Computed values

Task: estimate the transition-state theory on r²SCAN+rVV10 result for the reaction O-Si(OEt)3* + O3 → O-Si(OEt)2(OCHMe-OOOH)* (oxidant's insertion; following O-H* + Si(OEt)4 → O-Si(OEt)3* + EtOH; the grafted Si is bonded to one O of the surface) on hydroxylated (101) surface of α-cristobalite SiO2, 4.9 OH nm⁻², all single silanols (1.63 nm² cell) (remark: not checked against measurements; one determinant describes ozone poorly).
Answer: log10 of the rate constant of crossing the barrier in s⁻¹ (from the adsorbed state, 300 °C) 8.9 and log10 of the rate constant of crossing the barrier in s⁻¹ (from the adsorbed state, 400 °C) 9.3

Q: What does transition-state theory on HSE06-D3(BJ)//r²SCAN+rVV10 give for the etch step (*Si)2(*SiH)Si(NH2) + HBr(g) → (*Si)2SiBr(NH2) + *SiH2 (HBr breaking the Si-Si dimer bond) on silicon (100)-(2×1) surface whose dimers each carry one NH2 and one H, with NH2 always on the same side of the row (1.18 nm² cell) (remark: r2SCAN+rVV10 missed its lab check on barriers; a higher saddle may lie on the way; a proton is already shared or passed in the adsorbed state)?
A: The log10 of the rate constant of crossing the barrier in s⁻¹ (from the adsorbed state, 25 °C) is -9.6, the log10 of the rate constant of crossing the barrier in s⁻¹ (from the adsorbed state, 250 °C) is 0.4 and the log10 of the rate constant of crossing the barrier in s⁻¹ (from the adsorbed state, 600 °C) is 5.9.